We ran r²SCAN on Ru migration by the interstitial mechanism in anatase TiO2 [I41/amd] (path: the lowest for long-range travel, charge +4) (remark: a rival form or path lies close; the supercell may bias an open shell's anisotropy; it may have changed its form; not checked against measurements) and found that its diffusion barrier at -2% equibiaxial strain in the (001) plane is 0.964 eV. When the gas-phase dissociative electron attachment e⁻ + SiCl3(hfac) → SiCl2(hfac) + Cl⁻ (hfac: hexafluoroacetylacetonato) is calculated with ωB97M-V//ωB97X-D3(BJ) (remark: not checked against measurements), the thermochemical threshold at 0 K is -1.11 eV. We ran r2SCAN with half a core hole on an O atom (neighbours In at 2.07 Å (which has 5 O), In at 2.10 Å (6 O), In at 2.20 Å (6 O)) in amorphous In-Zn-O with In:Zn = 5:1 (defect-free, quenched sample 2, rearranged to a lower form, 1 eV broadening, energy scale calibrated to ZnO's measured peak) (remark: not checked against measurements; a learned potential made the glass) and found that its O K-edge absorption cross section at the 1st of 4 peaks is 0.96 Mb, its σ_peak (O K-edge, 2nd of 4 peaks) is 0.80 Mb, its O K-edge NEXAFS cross section at the 3rd of 4 maxima is 1.02 Mb and its O K-edge NEXAFS peak height (absolute cross section, 4th of 4 peaks) is 0.48 Mb. When Hf grain-boundary diffusion in fcc Rh along the Σ5 (310)[001] symmetric tilt boundary is calculated with r²SCAN (remark: this method missed its lab check), the energy of Hf in the substitutional position above its ground-state configuration there is 0.00 eV, the E(Hf_Rh + V_Rh pair) − E(most stable Hf state there) is 1.24 eV and the energy of the Hf interstitial/interstitialcy relative to the lowest-energy Hf configuration there is 0.84 eV. When C on As's site next to a vacancy of As in zinc-blende GaAs [F-43m] (charge -1, spin 1/2, about C1 symmetry, nucleus: As with 4 Ga at 2.44 to 2.49 Å, 2.49 Å from the atom with the most spin) is calculated with PBEsol on HSE06 geometries (remark: this charge is never the stable one; the isotropic part lacks core polarization; in a test radical the isotropic part was over 25% off the all-electron value), the Fermi contact hyperfine constant of ⁷⁵As is 106 MHz and the ⁷⁵As dipolar hyperfine coupling A_dip (A∥ = A_iso + 2A_dip) is 14.3 MHz. We ran rev-vdW-DF2//r2SCAN+rVV10 on the reaction Zr* + CO(g) → Zr(CO)* at the added Zr atom (originally bonded to 6 F) on β-ZrF4(100) with one extra ZrF4 unit (1.54 nm² cell) (remark: not checked against measurements) and found that its reaction energy for uptake of the ligand is -0.43 eV. When Co in place of an interfacial Al atom in the Al3Sc(111)/Ru(0001) coincidence cell (substituting for Al 1.1 Å from the interface plane, one solute atom per 0.87 nm², matched at 3:13 surface cells, rotated by 16.1°, Ru strained by 2.7% and 2.7%) is calculated with r²SCAN (remark: not checked against measurements; an idealized interface, with no sites tried inside the Ru), the solute segregation energy, referenced to a substitutional site in bulk Al3Sc (negative values favour segregation) is 0.14 eV. We ran rev-vdW-DF2 on one Pd adatom on a bare (010)-oriented NiSi surface (Pnma cell with its shortest axis along b) (remark: the same calculation in r2SCAN+rVV10 missed its lab check on barriers; the thin slab distorts; the surface is metastable, as it has a lower form) and found that its second-lowest directional hopping barrier for surface diffusion is 1.639 eV. We ran RPBE ΔSCF on r2SCAN+rVV10 geometries on a C atom (bonded to H and 2 C, and to Ru of the surface; one of 4 alike) of intact adsorbed (benzene)(1,3-cyclohexadiene)ruthenium on bare RuAl(110) surface (coverage 1.00 per nm²) (remark: not checked against measurements; partly dissociated, with a bond stretched by over 18%; at best metastable, as a reacted form is lower) and found that its core-level C 1s binding-energy shift (relative to C bonded to H, 2 C and Ru in gaseous Ru(C6H6)(chd), a weighted mean over 8 such atoms, after adding the adsorbate-free surface's work function) is -1.26 eV. When the gas-phase reaction Bi(CF3)3 → Bi(CF3)2 + CF3 is calculated with a collision-limit estimate on ωB97M(2)//PBE0-D3(BJ) (remark: not checked against measurements), the log10 of the upper-bound first-order rate constant (s⁻¹) in the high-pressure limit at 200 °C is -2.1 and the log10 of the upper-bound first-order rate constant (s⁻¹) in the high-pressure limit at 300 °C is 1.7. When an O atom (bonded to 3 Ga at 1.83 to 2.00 Å) in amorphous In-Ga-O with In:Ga = 1:5 (defect-free, quenched sample 5) is calculated with r²SCAN (remark: such values missed their lab check; a learned potential made the glass), the ¹⁷O quadrupolar coupling constant C_Q is 5.10 MHz and the asymmetry parameter η of the electric field gradient tensor is 0.44. We ran TASK on r2SCAN geometries on BAs (F-43m) with Zn replacing 1.56% of the B atoms (5.7×10²⁰ cm⁻³) (periodic array of neutral dopants, at the undoped r2SCAN lattice, no spin-orbit coupling) (remark: not checked against measurements) and found that its hole Fermi energy (E_v − E_F) with the acceptors replaced by host atoms and their holes compensated by jellium is 0.285 eV.